Calculations on the (211) surface of Al3Ti (space group I4/mmm) (outer planes as cut: Al/Al/Ti/Al at depths of 0.0/0.4/0.8/1.3 Å, axes: 3.8 × 3.8 × 8.6 Å) with optB88-vdW//rev-vdW-DF2 (remark: not checked against measurements; the surface reconstructs far from this termination) yield a surface energy (at mid-range chemical potentials) of 1.86 J/m².
With r2SCAN + Boltzmann transport with a constant mean free path, we obtain for orthorhombic ZrPtSi (space group Pnma, No. 62) (r2SCAN-relaxed structure, b < a < c) (remark: this method missed its lab check; the mean Hall coefficient's sign depends on the scattering that is assumed; the bands' parts of the mean Hall coefficient nearly cancel, so unequal scattering could change even its sign) an ordinary weak-field Hall coefficient at 295 K (negative if electron-like) (field along a) of -154 ×10⁻¹⁰ m³/C, an ordinary weak-field Hall coefficient at 295 K (negative if electron-like) (field along b) of 68.2 ×10⁻¹⁰ m³/C, an ordinary weak-field Hall coefficient at 295 K (negative if electron-like) (field along c) of 86.1 ×10⁻¹⁰ m³/C and an ordinary weak-field Hall coefficient at 295 K (negative if electron-like) (averaged over directions) of 0.071 ×10⁻¹⁰ m³/C.
With r2SCAN, we obtain for a Si dangling bond (backed by two O and one Si) with added SH near the interface of SiO2 on Si(110) (within non-crystalline SiO2, 1.4 Å from interface no. 1) (remark: one site in one model; shallow levels aren't counted; a lower structure may be missing) a stable charge across the gap of Si of 0.00 e.
Calculations on an isolated pair of neutral Ti and Au atoms (lowest electronic state found, classical scattering by the repulsive part of the potential, by centre-of-mass energy) with scalar-relativistic MP2 (remark: not checked against measurements) yield a momentum-transfer cross section (at 100 eV) of 4.32 Å².